formula	case	theory	minimum direct gap minus fundamental gap (G0W0 on HSE06) [eV]
Heusler Fe2TiSi	start: HSE06	G0W0@HSE06	0.02